DFT results

Task: estimate the r²SCAN result for HfTiTa2Ge2 [I4mm].
Answer: volume 17.7 Å³/atom

Q: What does r²SCAN give for Co6Ga2Al4ZnIn [C2/m]?
A: The volume is 13.3 Å³/atom.

Q: What does r2SCAN+D3(BJ) give for Sc2Pd3Al [P-3m1]?
A: The volume is 16.3 Å³/atom.

Task: estimate the GGA-PBEsol result for Ta5Nb [R-3m].
Answer: volume 18.2 Å³/atom